When orthorhombic silver sulfide [Cmcm] (-3% [100] uniaxial strain) is calculated with GGA-PBEsol, the calculated smallest direct gap is 0.847 eV. Experiment gives unstrained Ag2S (P21/c) a band gap of 1.1 eV (approximate value). We ran GGA-PBEsol on trigonal SnGe₂SeTe₂ [P3m1] and found that its lattice constant a is 4.176 Å, its lattice constant c is 10.43 Å, its density is 6.302 g/cm³ and its mean distance to the nearest neighbour is 2.851 Å. We ran GGA-PBEsol on orthorhombic Hf₂ZrNbO₈ [Amm2] (+0.75% [100] uniaxial strain) and found that its longest distance from Zr to its first shell of neighbours is 2.345 Å and its mean transverse strain is -0.254 %. We ran TPSS on trigonal Al₃NP₂ [P3m1] (remark: doubtful: it includes the strain energy of another functional's geometry) and found that its energy of formation is -0.62 eV/atom. We ran GGA-PBEsol on PtNi3Si4 [Pm] and found that its density of states within about 0.4 eV of the Fermi level is 0.272 states/eV per atom. When cubic Al₃GaP₄ [P-43m] is calculated with GFN1-xTB (tight binding), the shear modulus (Hill average) is 34.21 GPa, the Young's modulus (Hill average) is 85.77 GPa, the elastic constant C11 is 91.91 GPa, the elastic constant C12 is 41.07 GPa, the elastic constant C44 is 41.73 GPa and the Poisson's ratio (Hill average) is 0.254. When CsCl-type cesium bromide (+2.4% biaxial (110) strain at constant perpendicular cell length) is calculated with GGA-PBEsol, the energy relative to the unstrained cell is 4.457 meV/atom and the mean in-plane stress, positive in tension is 0.765 GPa. We ran GLLB-SC on 2H-silicon carbide and found that its calculated smallest direct gap is 5.501 eV. Experiment gives SiC (cubic, F-43m) a smallest direct gap of 6.0 eV (300 K). When tetragonal GeSc₂Se₂Te₂ [I-4m2] ((001)-plane biaxial strain: +2%) is calculated with HSE06, the calculated band gap is 1.22 eV. When tetragonal AuCuSb [P4/nmm] is calculated with GGA-PBEsol, the density is 11.52 g/cm³, the mean distance to the nearest neighbour is 2.611 Å, the lattice constant a is 4.210 Å, the lattice constant c is 6.219 Å and the mean distance from the Sb site to its first shell of neighbours is 2.576 Å. When tetragonal ScBa₂NbO₆ [P4/mmm] ((001)-plane biaxial strain: +1.6%) is calculated with r²SCAN, the strain normal to the (001) plane is -0.939 %. When tetragonal zirconia [P4₂/nmc] is calculated with r²SCAN, the lowest optical phonon at the zone centre (negative if imaginary) is 105.1 cm⁻¹. We ran HSE06@PBE on trigonal MgZn₂Te₃ [P3m1] and found that its calculated smallest direct gap is 2.230 eV. When rhombohedral MgSeO [R3] is calculated with GGA-PBE, the density is 4.345 g/cm³, the mean distance to the nearest neighbour is 1.995 Å, the lattice constant a is 7.982 Å, the lattice constant c is 9.915 Å and the mean distance from the Se site to its first shell of neighbours is 1.937 Å. We ran GGA-PBEsol on monoclinic Ni₂Cu₅ [C2/m] ((001)-plane biaxial strain: +1.2%) and found that its lattice constant a is 8.373 Å, its lattice constant b is 2.526 Å, its lattice constant c is 7.366 Å, its density is 9.309 g/cm³, its mean distance to the nearest neighbour is 2.478 Å and its shortest distance from Cu to its first shell of neighbours is 2.477 Å. We ran MEAM (force field) on Mn2CoNi [P2/m] and found that its volume is 11.6 Å³/atom.